Simulation summary

1. tetragonal Nb4Co5Bi5 (I-4): r²SCAN electrons per atom (filled shells, Nb 4d) 4.3, band centre from the valence band top (filled shells, Nb 4d) -2.10 eV, electrons per atom (filled shells, Co 3d) 8.0, band centre from the valence band top (filled shells, Co 3d) -1.43 eV, electrons per atom (filled shells, Bi 6s) 1.6, band centre from the valence band top (filled shells, Bi 6s) -11.30 eV
2. orthorhombic RbK2AlP2 (Ibam): r2SCAN+rVV10 nearest neighbours (Al–P) 2.44 Å, nearest neighbours (K–P) 3.17 Å, nearest neighbours (Rb–Rb) 3.22 Å